First-principles data

With PBE+U, we obtain for Gd2OS2 (P21/c, monoclinic) a total magnetic moment per atom of 0.0 μB/atom.
Calculations on B5AlN4P2 (R3, rhombohedral) with PBEsol yield a mean atomic volume of 9 Å3/atom.
Calculations on Ta6MoW4Ir intermetallic (Imm2, orthorhombic) with r2SCAN yield a near-Fermi-level density of states (DOS, window half-width ≈ 0.4 eV) of 0.486 states/eV per atom.
With HSE06, we obtain for the rhenium germanide ReGe (P213, cubic) (on the lattice of MnGe) a calculated E_gap of 0.0 eV.
With r2SCAN+rVV10, we obtain for Sn4In4SbAs3 (P-43m, cubic) (remark: doubtful) a near-Fermi-level density of states (DOS, window half-width ≈ 0.4 eV) of 0.332 states/eV per atom.
With HSE06, we obtain for InGa3BP5 (R3m) (-0.75% biaxial strain in the (11-20) plane) a mean atomic volume of 19 Å3/atom.
Calculations on TiSnPtTe6 (Cm) (-3.6% biaxial strain in the (010) plane) with HSE06 yield a near-Fermi-level density of states (DOS, window half-width ≈ 0.2 eV) of 0.079 states/eV per atom.
Calculations on the niobium molybdenum tin carbide NbMoSnC (P-3m1, trigonal) with HSEsol yield a near-Fermi-level density of states (DOS, window half-width ≈ 0.2 eV) of 0.445 states/eV per atom.